Calculated properties

Si(100) [Fd-3m]/Si3N4(10-10) [P31c] interface, lattice match 2 by r²SCAN+rVV10 -> work of separation 2.32 J/m², shortest distance across 1.70 Å, interface dipole 0.944 eV
AlF3(10-14) [R-3c]/P2O5(100) [Pnma] interface by r²SCAN+rVV10 -> work of separation 0.872 J/m², shortest distance across 1.92 Å, interface dipole 1.70 eV
TiB2(0001) [P6/mmm] on ZnS(110) [F-43m] by r²SCAN+rVV10 with HSE06 band edges (remark: this method failed a lab check: a barrier's change between two metals on one substrate) -> electron barrier 0.712 eV, hole barrier 2.69 eV
In0.3125Ga0.6875As0.0625Sb0.9375–In0.25Al0.625Ga0.125As0.3125Sb0.6875 heterointerface, (001) orientation, at the in-plane lattice constant of GaSb by HSE06+SOC -> hole barrier from the first layer into the second 0.478 eV, theoretical first layer's gap 0.311 eV
CdCl2(0001) [R-3m]/WS2(0001) [P63/mmc] heterojunction by r²SCAN+rVV10 with HSE06 band edges -> valence offset (film less substrate) -3.39 eV, conduction offset (film less substrate) -0.0285 eV
NiCo (Pmma), (111) surface plane by r²SCAN -> surface energy 2.52 J/m2
MgI2(0001) [P-3m1]/SrMg2Bi2(0001) [P-3m1] interface by r²SCAN+rVV10 -> work of separation 0.202 J/m², shortest distance across 3.37 Å, interface dipole -0.435 eV
Ta2GaC(0001) [P63/mmc] on InGaP2(112) [P-4m2] [zincblende (110)] by r²SCAN+rVV10 with HSE06 band edges (remark: this method failed a lab check: a barrier's change between two metals on one substrate) -> electron barrier 0.576 eV, hole barrier 1.20 eV
Fm-3m NaBr(100) on F-43m CuI(100) by r²SCAN+rVV10 -> work of separation 0.276 J/m², shortest distance across 2.47 Å, interface dipole -1.46 eV
P63/mcm Nb5N6(0001) on F-43m CdTe(111)B by r²SCAN+rVV10 -> shortest distance across 2.32 Å, interface dipole -0.196 eV
SnZrHf6O16 (P-42m) by r²SCAN -> shear modulus 48 GPa, Young's modulus 133 GPa
ZnS0.5Te0.5/In0.125Al0.875P on GaAs0.71P0.29(110) by HSE06+SOC -> hole barrier from the first layer into the second 0.451 eV, theoretical first layer's gap 2.21 eV, theoretical second layer's gap 2.16 eV
Fm-3m RbCl(100) on P21/c HfO2(11-1) by r²SCAN+rVV10 -> work of separation 0.427 J/m², shortest distance across 2.69 Å, interface dipole -1.17 eV
Au(100) [Fm-3m] on PbClF(001) [P4/nmm] by r²SCAN+rVV10 with HSE06 band edges (remark: this method failed a lab check: a barrier's change between two metals on one substrate) -> electron barrier 0.952 eV, hole barrier 3.34 eV
RbF(100) [Fm-3m]/RbO(011) [Immm] heterojunction, lattice match 2 by r²SCAN+rVV10 with HSE06 band edges -> valence offset (film less substrate) -4.37 eV, conduction offset (film less substrate) -0.122 eV
AgBr(100) [Fm-3m]/Ba2CaWO6(001) [I4/m] interface by r²SCAN+rVV10 -> work of separation 0.907 J/m², shortest distance across 2.20 Å, interface dipole 2.38 eV
YGe3(001) [Cmcm]/NaBr(100) [Fm-3m] interface by r²SCAN+rVV10 (remark: this method failed a lab check: work of separation) -> work of separation 0.411 J/m²
TaC(100)/InSe monolayer contact by r²SCAN+rVV10 with HSE06 band edges (remark: this method failed a lab check: a barrier's change between two contacts, against spectra) -> electron barrier 0.00359 eV, hole barrier 2.41 eV
SnZnHgO4 (P4122) by r²SCAN -> energy of formation -1.34 eV/atom
Fm-3m LiF(100) on P-4m2 Ga2AsP(001) [zincblende (100)] by r²SCAN+rVV10 -> work of separation 0.382 J/m², shortest distance across 2.22 Å, interface dipole -1.44 eV
IrO2(100) [P42/mnm]/CaI2(0001) [P-3m1] interface by r²SCAN+rVV10 -> shortest distance across 3.14 Å, interface dipole 0.331 eV
interface between K and Ge(100) by r²SCAN -> interface energy -0.107 J/m²
Y4C5(010) [Pbam] on BN(0001) [P63/mmc] by r²SCAN+rVV10 with HSE06 band edges (remark: this method failed a lab check: a barrier's change between two metals on one substrate) -> electron barrier 2.06 eV, hole barrier 3.46 eV
Ti3PbCa4O12 (P21) by r²SCAN -> net moment 0.00 μB/atom